NbMn3Ni12 [P4/mmm] was studied in r2SCAN (remark: the magnetic order is undecided), where its total magnetic moment per atom equals 0.0 Bohr magnetons per atom.
Within r2SCAN, Mo2Be [I4/mcm] is found to have a total magnetic moment per atom of 0.0 Bohr magnetons per atom.
AlRh<sub>2</sub>Ca<sub>2</sub> [Immm, No. 71] was studied in r2SCAN, where its total magnetic moment per atom equals 0.0 Bohr magnetons per atom.
Within r2SCAN+U, SnAlMnO<sub>5</sub> [Pnnm, No. 58] is found to have a total magnetic moment per atom of 0.0 Bohr magnetons per atom.
Within r2SCAN, Mn<sub>2</sub>Gd<sub>2</sub>Si<sub>2</sub>C [C2/m, No. 12] (remark: the magnetic order is undecided) is found to have a total magnetic moment per atom of 2.0 Bohr magnetons per atom.
ZnScGaO4 [P4322] was studied in r2SCAN+rVV10, where its total magnetic moment per atom equals 0.0 Bohr magnetons per atom.
Ru<sub>3</sub>MoY<sub>2</sub> [P6<sub>3</sub>/mmc, No. 194] was studied in r2SCAN+rVV10, where its total magnetic moment per atom equals 0.0 Bohr magnetons per atom.
alpha-CrPO<sub>4</sub> was studied in r2SCAN+U, where its total magnetic moment per atom equals 0.0 Bohr magnetons per atom.
Within r2SCAN+D4, tetradymite (Bi<sub>2</sub>Te<sub>2</sub>S) [R-3m, No. 166] is found to have a total magnetic moment per atom of 0.0 Bohr magnetons per atom.
Cu2MgSiSe4 [Pmn21] was studied in HSE06+D3, where its total magnetic moment per atom equals 0.0 Bohr magnetons per atom.
murdochite-type MnMg<sub>6</sub>O<sub>8</sub> was studied in r2SCAN+U, where its total magnetic moment per atom equals 0.0 Bohr magnetons per atom.
Within revTPSS, Pd<sub>4</sub>S [P-42<sub>1</sub>c, No. 114] is found to have a total magnetic moment per atom of 0.0 Bohr magnetons per atom.